Simulation summary

With r²SCAN+rVV10//rev-vdW-DF2, we obtain for the reaction CHNH* → CH* + NH* on Al/Ni-terminated NiAl(110) precovered with 5.3 Al(CH3) per nm² (0.94 nm² of surface per periodic cell) (remark: the same calculation in rev-vdW-DF2 missed its lab check on clean surfaces' barriers; an adsorbed state may be short-lived) a reverse barrier height, E_b,rev, from products at infinite separation on the surface of 1.40 eV.
With HISS, we obtain for an In dangling bond (backed by two As and two O) with added Cl near the interface of Al2O3 on In-terminated InAs(001) (1.0 Å below interface 1 on the InAs side, top Al2O3/cation-terminated InAs(001) interface) (remark: one site in one model; the site was built around H, so may be tight; a lower structure may be missing; the passivant also bonds to other atoms; includes a wider rearrangement of the stack; not checked against measurements) a passivation energy referenced to molecular Cl2 (negative = exothermic, E_F at mid-gap of InAs) of 0.31 eV and a reaction energy for defect + HCl → passivated defect + 1/2 H2 (negative if exothermic), Fermi level at midgap of InAs of 1.33 eV.